Simulation summary

Task: estimate the mBEEF result for 2H-SiC [P6_3mc, no. 186] (+4.5% shear strain between [11-20] and [1-100]).
Answer: energy relative to the unstrained cell 14.01 meV/atom and shear stress 9.727 GPa

Q: What does PBEsol give for Sr2SiF8 [C2/m, no. 12] (+2% uniaxial strain along [001])?
A: The energy relative to the unstrained cell is 1.846 meV/atom and the uniaxial stress, positive in tension is 2.063 GPa.

Task: estimate the AM05 result for wurtzite AlAs (-1.2% uniaxial strain along [0001]).
Answer: energy relative to the unstrained cell 1.385 meV/atom and uniaxial stress, positive in tension -1.580 GPa

Task: estimate the PET-OMat-S (machine-learned potential) result for NbAuAl2 [P4/mmm, no. 123] (+2% biaxial strain in the (100) plane, other dimensions held).
Answer: energy relative to the unstrained cell 11.73 meV/atom and mean in-plane stress, positive in tension 5.482 GPa